When tetragonal Zr₃Pt₂CuIn₂Sb (No. 119) (temperature: 300, doping: 20) is calculated with r²SCAN, the theoretical band gap with spin-orbit coupling, negative for an overlap is 0.33 eV.
We ran r²SCAN on triclinic OsAs₂Se (No. 1) (temperature: 300, doping: 20) and found that its theoretical band gap with spin-orbit coupling, negative for an overlap is 0.36 eV.
When trigonal MgInAsTe (No. 156) (temperature: 300, doping: 19) is calculated with r2SCAN's bands with HSE06's correction to the gap (with spin-orbit coupling), the theoretical band gap with spin-orbit coupling, negative for an overlap is 0.79 eV.